{"compound": "Na7Y2(P3O10)(P2O7)2", "space_group": "P2/c", "method": "r2SCAN meta-GGA", "shortest P–O bond length [Å]": 1.49, "shortest Y–O bond length [Å]": 2.18, "shortest Na–O bond length [Å]": 2.26}
{"compound": "monoclinic Cu3NiBr8", "space_group": "C2/m, #12", "method": "r2SCAN+U+rVV10", "electron effective mass along the c axis [m0]": 3.9, "conduction-band effective mass along b [m0]": 4.0}